compound & symmetry & case & method & result \\
\hline
Ba₆SnO₈ & Fm3̄m & +3% isotropic strain within the (001) plane & PET-MAD-S 1.6 (machine-learned potential) & strain energy per atom 15.84 meV per atom; average in-plane stress (σxx + σyy)/2 (tensile > 0) 3.816 GPa \\
InGa₄P₄Sb & Imm2 & -1% isotropic strain within the (001) plane & PET-MAD-S 1.6+D3(BJ) (machine-learned potential) & strain energy per atom 1.498 meV per atom; average in-plane stress (σxx + σyy)/2 (tensile > 0) -1.102 GPa \\
ZrTe₅ (zirconium pentatelluride) & Cmcm & uniaxial strain ∥ [001]: +0.75% & SCAN+rVV10 & strain energy per atom 0.398 meV per atom; axial stress under uniaxial loading (tensile positive) 0.535 GPa \\
LiLu₂NbO₆ & P2₁/c & under biaxial strain of +1.6% in the (010) plane, other dimensions fixed & DFT-r2SCAN & strain energy per atom 3.997 meV per atom; average in-plane stress (σxx + σyy)/2 (tensile > 0) 3.343 GPa \\
Ga2O3 & Pnma & +1.5% uniaxial strain along [100] & PET-OMat-S+D3(BJ) (machine-learned potential) & strain energy per atom 2.051 meV per atom; axial stress under uniaxial loading (tensile positive) 3.716 GPa \\
C₉H₅N & P1̄ & +1.5% isotropic strain within the (001) plane & PET-OMAD-S+D3(BJ) (machine-learned potential) & strain energy per atom 0.163 meV per atom; average in-plane stress (σxx + σyy)/2 (tensile > 0) 0.165 GPa \\
Ag₃TlZrS₄ & P4̄3m & -0.5% isotropic strain within the (001) plane & SevenNet-l3i5 (machine-learned potential) & strain energy per atom 0.184 meV per atom; average in-plane stress (σxx + σyy)/2 (tensile > 0) -0.207 GPa \\
Ni₃AgSb₂Bi & Cm & uniaxial strain ∥ [001]: -0.75% & PET-MAD-S 1.6 (machine-learned potential) & strain energy per atom 0.329 meV per atom; axial stress under uniaxial loading (tensile positive) -0.757 GPa \\
Sn₆GeSi₅ & P3m1 & +1.5% isotropic strain within the (112̄0) plane & PET-MAD-S 1.6+D3(BJ) (machine-learned potential) & strain energy per atom 4.117 meV per atom; average in-plane stress (σxx + σyy)/2 (tensile > 0) 1.593 GPa \\
chalcopyrite AgGaS2 & I-42d & +1% uniaxial strain along [100] & DFT-r2SCAN & strain energy per atom 0.253 meV per atom; axial stress under uniaxial loading (tensile positive) 0.392 GPa \\
Pd₆Se & R3̄m & uniaxial strain ∥ [11̄00]: +2% & DFT-PBEsol & strain energy per atom -0.289 meV per atom; axial stress under uniaxial loading (tensile positive) -0.335 GPa \\
TiAg₆Al₅ & Cmmm & +1.5% isotropic strain within the (001) plane & EAM (force field) & strain energy per atom 1.899 meV per atom; average in-plane stress (σxx + σyy)/2 (tensile > 0) 1.145 GPa \\